Computed values

At the DFT-r2SCAN level, a Ga atom (bonded to 4 O; 2.31 Å from the defect) at an O vacancy holding two H (charge +2; as one H on metal and a hydroxyl; the missing O was bonded to 2 Ga and 1 Zn; nearest metals Ga at 1.4 Å, Zn at 1.9 Å, Ga at 2.3 Å, Zn at 3.6 Å and Zn at 3.6 Å) in amorphous Ga-Zn oxide (Ga:Zn = 1:5) (remark: not checked against measurements; a learned potential made the glass; includes a lasting rearrangement of the glass; without the cell's charged background, about 0.2 eV higher per unit of positive charge; with the core hole its sign may differ) shows an initial-state Ga 1s binding-energy shift (relative to its element's mean in the defect-free film) of -0.10 eV and an initial-state Ga 1s binding-energy shift (relative to the same atom without the defect) of -0.13 eV.

According to DFT-r2SCAN, a Ga atom (bonded to 4 O; 3.54 Å from the defect) at interstitial H (charge -1; as a hydroxyl; nearest metals Ga at 2.4 Å, Zn at 2.6 Å, In at 2.8 Å, Ga at 3.1 Å and Zn at 3.3 Å) in amorphous InGaZnO4 (a-InGaZnO4) (remark: such values missed their lab check; a learned potential made the glass; metals trap two of the electrons, and in HSE06 such forms are almost never as stable as charge +1; includes a lasting rearrangement of the glass) has a quadrupole coupling C_Q of ⁷¹Ga of 25.1 MHz and a field-gradient asymmetry η of 0.78.